Simulation summary

Task: estimate the hybrid DFT (HSE06) result for a C dangling bond (backed by three Si) with B in place of the C near the interface of SiO2 on the polar faces of 4H-SiC (1.0 Å into the 4H-SiC from interface 2, the C face, (000-1), of 4H-SiC against SiO2) (remark: one site in one model; shallow levels aren't counted).
Answer: equilibrium defect charge at EF − EV = 0, referenced to the 4H-SiC valence band 1 e and thermodynamically stable charge state with the Fermi level at the 4H-SiC CBM -1 e